| formula | system | theory | remark | ΔE_vac relative to the adsorbate-free surface [eV] |
|---|---|---|---|---|
| dehydrated a-SiO₂ (strained, exposed Si sites, 1.4 free OH nm⁻²) | intact adsorbed HfBr4, coverage 0.69 per nm² | r2SCAN on r2SCAN+rVV10 geometries | one small patch, and a learned potential made the glass; the surface is metastable, as it has a lower form; at best metastable, as a reacted form is lower | 0.21 |
| am-Al₂O₃ with a surface F concentration of 7.2 at./nm² | intact adsorbed MoF6, coverage 0.90 per nm² | r2SCAN on r2SCAN+rVV10 geometries | one small patch, and a learned potential made the glass; the surface is metastable, as it has a lower form; at best metastable, as a reacted form is lower | -0.88 |
| bare (1̄11) surface of monoclinic HfO₂ | intact adsorbed SiMe2(NMe2)2, coverage 0.76 per nm² | r2SCAN on r2SCAN+rVV10 geometries | at best metastable, as a reacted form is lower | -1.12 |